DFT results

When an O vacancy with added N near the interface of amorphous SiO2 on amorphous InGaZnO4 (5.6 Å into the amorphous SiO2 from interface 1) is calculated with HSE06 hybrid DFT (remark: one site in one model; shallow levels aren't counted; the passivant doesn't stay bonded at the defect; includes a wider rearrangement of the stack; a more oxidized form may be more stable; a charge that is stable in HSE06 wasn't tried in r2SCAN; its depth differs with its charge), the preferred charge state for a Fermi level at the valence band top of amorphous InGaZnO₄ is 5 e and the stable charge q with the Fermi energy at the amorphous InGaZnO₄ conduction-band edge is 0.00 e. We ran HISS on an O vacancy with added N near the interface of amorphous Al2O3 on amorphous InGaZnO4 (2.4 Å into the amorphous InGaZnO4 from interface 1) (remark: one site in one model; shallow levels aren't counted; includes a wider rearrangement of the stack; a more oxidized form may be more stable) and found that its preferred charge state for a Fermi level at the valence band top of amorphous InGaZnO₄ is 5 e.